First-principles data

formula, system, theory, remark, (+3/+2) charge transition level above the VBM of amorphous InGaZn4O7 [eV]
Ti_Zn + H near the interface of amorphous Al2O3 on amorphous InGaZn4O7, at a depth of 2.3 Å in amorphous InGaZn4O7 from interface 1, TASK, one site in one model; a metastable level in HSE06; the glass itself may hold the carrier; includes a wider rearrangement of the stack; the same calculation in HSE06 missed its lab check, 2.19